First-principles data

compound, case, functional, remark, ΔH(298 K) relative to separated reactants [kJ/mol]
the product complex of the gas-phase silylation Mo(CH2CHCH2)Cp(CO)2 + SiHCl3 → Mo(SiCl3)Cp(CO)2 + CH3CHCH2, singlet, PBE0-D3(BJ)//ωB97X-D3(BJ), not checked against measurements, -63.6